Computed values

At the r2SCAN+D3(BJ) level, Ga at the Zn position (site 1 of 2) in Sn₃ZnO₄ (Amm2) (1 out of 4) shows a substitutional energy of 0.08 eV. According to r2SCAN+SOC, a neutral Zr vacancy (site 2 of 3) in Hf5Zr3C8 (P3m1) (48-atom cell) has an average DOS within approximately ±0.4 eV of the Fermi level of 0.240 states/eV per atom. According to r2SCAN+SOC, Ni at the Rh position in IrRhIn₂ (P4/mmm) (1 out of 8) has an average DOS within approximately ±0.4 eV of the Fermi level of 0.423 states/eV per atom. At the mBEEF level, a neutral Hf vacancy in HfIr2Zn (Fm-3m) (32-atom cell) (remark: doubtful) shows an average DOS within approximately ±0.4 eV of the Fermi level of 0.318 states/eV per atom.